[PBEsol] MgTiCu4 (F-43m): softest optical mode frequency at q = 0 (negative if unstable) = 99.32 cm^-1, electron-phonon mass enhancement parameter λ = 0.196, electron mean free path at room temperature = 7.877 nm